* ordered Ga2Se0.5Te2.5 (Cm): rVV10 mean distance from the Ga site to its first shell of neighbours 2.860 Å
* Ga3NPAs (Cm): GGA-PBEsol (remark: doubtful: the result may have an error that comes from the set-up or the analysis) mean distance from the Ga site to its first shell of neighbours 2.203 Å
* Ga6Se7 (P21/m): GGA-PBEsol mean distance from the Ga site to its first shell of neighbours 2.698 Å
* Ga4NP2As (Amm2), at a pressure of 8 GPa: GGA-PBEsol (remark: doubtful: the result may have an error that comes from the set-up or the analysis) mean distance from the Ga site to its first shell of neighbours 2.191 Å
* beta-Ga2O3: GGA-PBEsol mean distance from the Ga site to its first shell of neighbours 1.942 Å
* ordered Ga2Se1.5Te1.5 (Pm): GGA-PBEsol mean distance from the Ga site to its first shell of neighbours 2.853 Å
* GaScO3 (Cm): r2SCAN meta-GGA mean distance from the Ga site to its first shell of neighbours 1.963 Å
* WCrGa8 (C2/m): GGA-PBE mean distance from the Ga site to its first shell of neighbours 2.734 Å
* GaI (C2/m): rev-vdW-DF2 mean distance from the Ga site to its first shell of neighbours 3.060 Å
* GaAuSTe (R3m), lattice parameters set to AuInSTe values: GGA-PBE (remark: doubtful) mean distance from the Ga site to its first shell of neighbours 2.300 Å